{"compound": "triclinic Sn2Ba7Li2P12O40", "space_group": "#2", "method": "vdW-DF-cx", "remark": "doubtful", "orientationally averaged effective hole mass (harmonic average) [m₀]": 8.359}